DFT results

Within PBEsol, Ag8AuPt2 (space group C2/m) is found to have a density of states within about 0.4 eV of the Fermi energy of 0.329 states/eV per atom.

Within r2SCAN-L, a neutral Si-on-Sn antisite in Si2GeSn (space group I212121) (32-atom cell, from the pure elements) (remark: doubtful: it includes the strain energy of another functional's geometry) is found to have an E_form of -0.18 eV.

Within r2SCAN+SOC, a neutral Hf interstitial in Tl2PbHfSe4 (space group C2/c) (32-atom cell, from the pure elements) (remark: doubtful: it includes the strain energy of another functional's geometry) is found to have an E_form of 1.84 eV.

A substitutional gallium impurity at the boron site (Ga_B) in Pt6Sr2BSb (space group R-3m) (substitution level 1/4) was studied in r2SCAN, where its length of lattice vector a equals 6.177 Å, its c-axis lattice parameter equals 18.35 Å, its average of the 6 shortest interatomic distances from the doping site equals 2.448 Å and its per-atom volume change ΔV/V0 equals 3.720 %.

Within MGGAC, TaGaBaO5 (space group C2/c) is found to have a computed bandgap of 4.18 eV.

Within LDA, D019 SnTi3 is found to have a density of states within about 0.2 eV of the Fermi energy of 1.114 states/eV per atom.

Within r2SCAN, a neutral Ga-on-Al antisite in CaGa2Al (space group Pnma) (32-atom cell, from the pure elements) is found to have an E_form of -0.04 eV.

Within PBEsol+DMFT, Fe10CoNi (space group P-1) is found to have a largest paramagnetic-state d-shell local moment at long times of 2.039 Bohr magnetons and a max. d-shell μ_inst of 2.483 Bohr magnetons.

A neutral indium vacancy (V_In) (site 2 of 2) in Al5In2P4As3 (space group R3m) (42-site supercell, all Δμ = 0 relative to the elemental phases) was studied in HSE06 (remark: doubtful: it includes the strain energy of another functional's geometry), where its E_form equals 3.23 eV.

The (11-20) surface of CsClF6 (space group R-3) (7.9 Å film) was studied in r2SCAN+SOC, where its computed bandgap equals 3.56 eV.

Within optB88-vdW, a neutral lead vacancy (V_Pb) (site 2 of 3) in Sn3CdPb3Te7 (space group P1) (28-site supercell, all Δμ = 0 relative to the elemental phases) (remark: doubtful: it includes the strain energy of another functional's geometry) is found to have an E_form of 1.34 eV.

Within HSE06, Al6Co6VNb4TaLi6 (space group P1) (remark: doubtful) is found to have a hole effective mass (harmonic mean over directions) of 0.816 m_0.

Within PET-OMAD-S (machine-learned potential), a substitutional arsenic impurity at the tin site (As_Sn) in SnIrSe (space group P21/c) (substitution level 1/12) is found to have a substitution energy E_sub of 0.27 eV.

SnInSb (space group P3m1) was studied in SevenNet-l3i5 (machine-learned potential), where its elastic stiffness constant C44 equals 16.14 GPa, its Poisson's ratio (Voigt–Reuss–Hill average) equals 0.340, its polycrystalline longitudinal elastic wave velocity vl equals 2.615 km s⁻¹, its aggregate shear-wave velocity VS equals 1.289 km s⁻¹ and its θD^el equals 137.3 K.

RhFeLa2Ge4 (space group Pm) was studied in LAK, where its computed bandgap equals 0.00 eV.

the (100) AlFe3 surface (space group I4/mmm) (10.0-Å-thick slab) was studied in GAM (remark: doubtful: it includes the strain energy of another functional's geometry), where its surface energy equals 2.39 J m-2.

Neutral antisite germanium on the titanium sublattice (Ge_Ti) in TiYGe (space group I4/mmm) (30-site supercell, all Δμ = 0 relative to the elemental phases) was studied in PBEsol, where its E_form equals -0.30 eV.

Within LDA, Al2In4B2Sb5As3 (space group Imm2) is found to have a computed bandgap of 0.00 eV.

A neutral Zr-on-Ir antisite in Zr3IrN (space group Cmcm) (30-atom cell, from the pure elements) was studied in HSE06 (remark: doubtful: it includes the strain energy of another functional's geometry), where its E_form equals 3.50 eV.

Within HSEsol, the (110) surface of Ca3PbH2 (space group Cmcm) (13.9 Å film) is found to have an ionization potential of 3.10 eV.

A substitutional vanadium impurity at the tantalum site in Cu4PdTa (space group F-43m) (substitution level 1/4) was studied in r2SCAN (remark: doubtful: the average over energy may be far from the value at the Fermi level itself, and can even change the other way), where its density of states within about 0.4 eV of the Fermi energy equals 0.497 states/eV per atom.

SnTiZn2Na4S2Se6 (space group Cm) was studied in BEEF-vdW (remark: doubtful: it includes the strain energy of another functional's geometry), where its formation enthalpy equals -0.89 eV/atom.

A substitutional phosphorus impurity at the sulfur site (P_S) (site 1 of 2) in CrS2 (space group R3m) (substitution level 1/32) was studied in r2SCAN-L (remark: doubtful: it includes the strain energy of another functional's geometry), where its substitution energy E_sub equals 1.51 eV.

Within HSE06, a substitutional magnesium impurity at the platinum site (Mg_Pt) in PtS (space group P42/mmc) (with 25% magnesium) is found to have a computed largest energy gap near the Fermi level of 1.398 eV and a computed E_LUMO − E_HOMO of 1.398 eV. As measured, undoped PtS (P42/mmc) has an optical gap of 0.8 eV (298 K).

Within r2SCAN, Cs2BaHg2S4 (space group C2/m) is found to have a conduction-band effective mass of 0.31 m_0.

Ir substituting for Bi in tetradymite-type Bi2Te2Se (space group R-3m) (1 in 14) was studied in r2SCAN (remark: doubtful: it includes the strain energy of another functional's geometry), where its substitution energy E_sub equals 0.96 eV.

A neutral magnesium vacancy (V_Mg) in ordered Rb0.5K0.5MgBi (space group P4mm) (cell size N_atoms = 24) was studied in r2SCAN (remark: doubtful: the moment doesn't fit the electron count, so bands are partly filled on this k-mesh), where its net μ_spin per cell equals 1.111 Bohr magnetons and its max. atomic spin moment ms equals 0.171 Bohr magnetons.

NbTiO4 (space group I41md) was studied in HSE06 (remark: doubtful: it includes the strain energy of another functional's geometry), where its formation enthalpy equals -2.85 eV/atom.

Neutral antisite tantalum on the aluminum sublattice (Ta_Al) (next to 8 Ru) in Al2IrRu3Ta2 (space group P4mm) (cell size N_atoms = 32) was studied in r2SCAN, where its mean outward displacement of first-shell atoms from the defect site equals 0.017 Å and its maximum host-atom displacement equals 0.074 Å.

A neutral silicon vacancy (V_Si) in WHfSi (space group Pnma) (24-site supercell, all Δμ = 0 relative to the elemental phases) was studied in HSE06 (remark: doubtful: it includes the strain energy of another functional's geometry), where its E_form equals 4.06 eV.

Y3Ni7Ge4 (space group C2/m) was studied in PBEsol, where its density of states within about 0.4 eV of the Fermi energy equals 0.691 states/eV per atom.

Within r2SCAN, Ge substituting for Ni in ZrNi2Si2 (space group I4/mmm) (1 in 10) is found to have a length of lattice vector a of 3.744 Å, a c-axis lattice parameter of 9.809 Å, an average of the 4 shortest interatomic distances from the doping site of 2.428 Å and a per-atom volume change ΔV/V0 of 1.399 %.